compound & case & theory & remark & d_min(Cl_ads-O_surf) [Å] & largest change in Cl-Cl bond length on adsorption [Å] \\
\hline
Cl2 adsorbed on hydroxylated bixbyite In2O3(111), with 3.4 bridging OH per nm² & coverage 0.56 per nm², intact & r2SCAN+rVV10 & partly dissociated, with a bond stretched by over 18%; a bond of the surface opens & 1.95 & 0.373 \\